## brownmillerite-type C2A, electron carriers
HSE06 + SOC results
Seebeck coefficient at 900 K (doping 1e+18 per cm³): -541 μV/K
Seebeck coefficient at 900 K (doping 1e+19 per cm³): -344 μV/K
Seebeck coefficient at 900 K (doping 1e+20 per cm³): -162 μV/K

## Li3TaO4 (trilithium tantalate) [P2/c, monoclinic], p-type carriers
HSE06 + SOC results
Seebeck coefficient at 900 K (doping 1e+18 per cm³): 868 μV/K
Seebeck coefficient at 900 K (doping 1e+19 per cm³): 669 μV/K
Seebeck coefficient at 900 K (doping 1e+20 per cm³): 471 μV/K
Seebeck coefficient at 900 K (doping 1e+21 per cm³): 276 μV/K

## Al2Ge2O7 [C2/c, monoclinic], p-type carriers
HSE06 + SOC results
remark: The holes are so heavy that they may hop rather than move in bands, which the calculation assumes
Seebeck coefficient at 900 K (doping 1e+18 per cm³): 848 μV/K
Seebeck coefficient at 900 K (doping 1e+19 per cm³): 650 μV/K
Seebeck coefficient at 900 K (doping 1e+20 per cm³): 452 μV/K
Seebeck coefficient at 900 K (doping 1e+21 per cm³): 256 μV/K

## BiTeO4 [C2], holes
r2SCAN + SOC results
Seebeck coefficient at 900 K (doping 1e+18 per cm³): 775 μV/K
Seebeck coefficient at 900 K (doping 1e+19 per cm³): 576 μV/K
Seebeck coefficient at 900 K (doping 1e+20 per cm³): 378 μV/K
Seebeck coefficient at 900 K (doping 1e+21 per cm³): 183 μV/K